Simulation summary

Crystal	Symmetry	Theory	Net magnetic moment [μB per atom]
BaBeO2	Cmce	r²SCAN	0.00